DFT results

Formula, Space group, System, Method, Remark, Surface energy [J/m2]
Sc2NiAs(010), Amm2, film 9.1 angstroms in thickness, HSE06, doubtful: it includes the strain energy of another functional's geometry, 1.71